Calculated properties

When Ag4AlGa (space group P321) is calculated with PET-OMat-S (machine-learned potential), the G_H is 31.04 GPa, the E_Hill is 83.13 GPa, the max. Γ phonon freq. (computed cell) is 234.5 cm⁻¹, the E_mix (ref. Ag₂Al and Ag₂Ga, both P-62m) is 0.379 meV/atom, the Poisson's ratio (Voigt–Reuss–Hill average) is 0.339 and the polycrystalline P-wave velocity is 3.861 km s⁻¹.